DFT results

PBEsol ΔSCF on r2SCAN+rVV10 geometries gives an F atom (bonded to W; one of 6 alike) of intact adsorbed WF6 on hydroxylated MgO(111), with 13.1 bridging OH per nm² (coverage 1.09 per nm²) (remark: not checked against measurements; at best metastable, as a reacted form is lower; a bond of the surface opens; less sure, as electrons probably drifted into a level that the hole pulls down) a core-level F 1s binding-energy shift (relative to F bonded to W in gaseous WF6) of -6.08 eV.
rev-vdW-DF2//r2SCAN+rVV10 gives the reaction O-InMe2* + O → O-InOMe* + Me (ligand's substitution by a radical; following O-H* + InMe3 → O-InMe2* + CH4; the grafted In is bonded to one O and one OH of the surface) on hydroxylated In₂O₃ (bixbyite) (111), 3.4 bridging OH/nm^2 (periodic surface cell, 1.78 nm²) (remark: not checked against measurements; no saddle was found) an overall barrier (largest rise from any state to a later one, desorption included) of 0.34 eV.
DFT-r2SCAN gives O_N–Mg_B in c-BN (lowest formation energy configuration for each q) (remark: not checked against measurements) a relaxation volume (charge 0) of 9.6 Å³, a slope of the formation energy with tensile biaxial strain in the (001) plane (charge 0) of -367 meV/%, a slope of the formation energy with tensile strain under uniaxial stress along [110] (charge 0, minimum over orientations) of -190 meV/% and a slope of the formation energy with tensile strain under uniaxial stress along [110] (charge 0, maximum over orientations) of -180 meV/%.
r2SCAN+rVV10 predicts that cluster of 2 Mn atoms on Ta(110) (most stable cluster geometry obtained, surface reaction not included) (remark: this method missed its lab check) has a binding energy per atom against isolated adatoms (positive if bound) of 0.02 eV, an energy to detach one atom as an isolated adatom of 0.04 eV and a binding energy per atom against free atoms (positive if bound) of 3.47 eV.
HSE06 on r2SCAN geometries gives a Zn atom (bonded to 4 O at 1.94 to 2.09 Å) in amorphous indium gallium zinc oxide with an atomic ratio of In:Ga:Zn = 10:1:1 (defect-free, melt-quenched sample 7) (remark: such values missed their lab check; a learned potential made the glass) a quadrupole coupling C_Q of ⁶⁷Zn of -19.3 MHz.
r2SCAN+rVV10 gives the etch step *RuF + *F → RuF2(g) (the Ru is an adatom, and takes F from the terrace) on RuAl(110) with 1.0 F per nm² on its terrace (1.00 nm^2 surface supercell) (remark: not checked against measurements; r2SCAN+rVV10's magnetism here may be an artefact; the product is barely a minimum) a reaction energy (to the adsorbed products, before desorption) of 1.02 eV.
PBEsol on rescaled r2SCAN geometries gives an isolated [100] nanowire with a diameter of 2.44 nm, made of AlIr (Pm3̄m) (104 atoms/cell, cell formula Al₅₂Ir₅₂) a density of states at the Fermi level of 0.245 states/(eV atom).
harmonic transition-state theory on optB88-vdW//rev-vdW-DF2 predicts that Al(C₂H₅)I* dissociating to AlI* + C₂H₅* on Al/Cu-terminated η2 CuAl(001) in the b < c < a axis convention (remark: the same calculation in rev-vdW-DF2 missed its lab check on barriers) has a log10 of the forward rate constant in s⁻¹ (200 °C) of 5.3, a log10 of the forward rate constant in s⁻¹ (300 °C) of 6.5, a log10 of the forward rate constant in s⁻¹ (400 °C) of 7.3 and a log10 of the backward rate constant in s⁻¹ (300 °C, per site at unit coverages) of 5.3.
DFT-r2SCAN gives Liᵢ–Ga_As in cubic GaAs (charge -1, C3v symmetry, atom: the defect's Li, with 7 Ga and 3 As as neighbours) an on-site force constant (stiffest axis, with all other atoms held) of 4.06 eV/Å², an on-site force constant (middle axis, with all other atoms held) of 2.99 eV/Å² and an on-site force constant (softest axis, with all other atoms held) of 2.94 eV/Å².
LAK + Landauer transport predicts that the bcc W Σ3 (112)[11̄0] coherent twin boundary with F at the boundary (substitutional (W replaced), solute loading 8.13 atoms per nm²) (remark: the same calculation in r2SCAN missed its lab check on pure metals' clean boundaries; the solute changed the boundary's structure; may not be converged) has a specific resistance added to the clean boundary's of 1.71 fΩ m², a specific resistance of 2.82 fΩ m², a mean electron reflection probability of 67.3 % and a Landauer conductance per area of 0.2391 ×10¹⁵ S/m².
r2SCAN+rVV10 predicts that initially bare rutile GeO2(110), after replacing 2.8 O per nm² by 2 Cl each (1.07 nm² cell) (remark: sensitive to the slab's thickness) has a mean Bader charge (added Cl bonded to 2 Ge) of -0.50 e and a mean Cl-Ge bond length (added Cl bonded to 2 Ge) of 2.312 Å.
HSE06-D3(BJ) predicts that the band of the O-H stretch of OH bonded to two Hf (4 modes per cell) on hydroxylated monoclinic HfO2(001), with 7.6 bridging OH per nm² (1.1 nm² cell) (remark: such values missed their lab check in r2SCAN+rVV10) has a harmonic wavenumber (intensity-weighted mean) of 3884 cm-1.
B3LYP-D4/C-PCM gives Si–Si bond cleavage by aqueous NH₂O⁻ at the (100)-like SiHF-Si edge site of the H-terminated Si10 cage cluster (3 extra explicit H2O, [etchant] = 1 M, associative pathway) (remark: this method missed its lab check; another path, with a much lower barrier, may be taken instead) a Gibbs energy rise at 25 °C (between the two points that set ωB97M-V's barrier) of 65.5 kJ/mol.
DD-r2SCAN + one-dimensional multiphonon theory with HSE06 coupling predicts that the Mo_Sn defect in rutile SnO₂ (spin magnetic moments of 1 and 2 μB in charge states +1 and 0, respectively) (remark: other routes probably dominate; depends on where the coupling is taken; such values missed their lab check badly, and real capture can be far faster) has a direct multiphonon capture cross-section at 300 K (hole capture at charge 0) of 1.6e-24 cm².
RPBE on r2SCAN+rVV10 geometries gives free-standing monolayer 1H-MoS₂ with one Re_Mo substitutional defect and one adsorbed Sn atom (remark: the same calculation in r2SCAN+rVV10 missed its lab check) an energy relative to the free atom (at the transition state for passing through) of 4.88 eV and an energy relative to an adatom on the pristine sheet (at the transition state for passing through) of 5.52 eV.
transition-state theory on HSE06//r2SCAN+rVV10 with r2SCAN+rVV10's prefactor predicts that a single Pd adatom on monolayer 1T-SnS2 (remark: the same calculation in r2SCAN+rVV10 missed its lab check on barriers) has a rate per path of hopping in the easiest direction (25 °C) of 0.0044 s⁻¹, a rate per path of hopping in the easiest direction (100 °C) of 5.1 s⁻¹, a rate per path of hopping in the easiest direction (250 °C) of 16000 s⁻¹ and a rate per path of hopping in the easiest direction (400 °C) of 1.4e+06 s⁻¹.